Calculated properties

SG4 predicts that palmierite-type Ba3Nb2O8 (space group R-3m) has a computed lowest direct band-gap energy E_dir of 4.710 eV. SCAN0 gives tetragonal NaCu2SbS4 (space group I-42m) (at the lattice parameters of AgCu2SbS4) a computed lowest direct band-gap energy E_dir of 2.072 eV. PBEsol+D3(BJ) gives monoclinic MgSiSe3 (space group C2/c) a computed lowest direct band-gap energy E_dir of 1.509 eV. DD-r2SCANH gives thortveitite (Sc2Si2O7) (space group C2/m) a computed lowest direct band-gap energy E_dir of 8.121 eV. WC gives trigonal ordered In0.5Ga0.5P (space group P3m1) (ε_biax = +3% in the (0001) plane) a computed lowest direct band-gap energy E_dir of 0.181 eV. Measurements on unstrained In0.5Ga0.5P (alloy, F-43m) find a band gap of 1.9 eV (298 K, direct, random alloy (disordered Ga/In)). HSE gives Li2LaYS4 (space group I-4m2) a computed lowest direct band-gap energy E_dir of 3.140 eV and a median energy of optical excitations of 6.894 eV. HSE gives hexagonal BaTiO3 (space group P6_3/mmc) a computed lowest direct band-gap energy E_dir of 3.273 eV. As measured, BaTiO3 (tetragonal, P4mm) has a smallest direct gap of 3.05 eV (single crystal, 298 K, from k^2 extrapolation, optical absorption edge). HSE06+D3 gives triclinic C5H4N2O3Se2 (space group P-1) (at 2 GPa) a computed lowest direct band-gap energy E_dir of 3.177 eV. HSE gives rhombohedral Sr2SnI6 (space group R-3m) a computed lowest direct band-gap energy E_dir of 2.801 eV. DD-RSH-CAM predicts that orthorhombic Ag2AsOF5 (space group Imm2) has a computed lowest direct band-gap energy E_dir of 6.492 eV and a median energy of optical excitations of 16.43 eV. HSE gives rhombohedral CsS3Br (space group R3m) a computed lowest direct band-gap energy E_dir of 2.630 eV. GGA-PBEsol gives orthorhombic ordered PbZr0.5Ti0.5O3 (space group Pmm2) (ε_biax = -1.5% in the (001) plane) a computed lowest direct band-gap energy E_dir of 2.278 eV.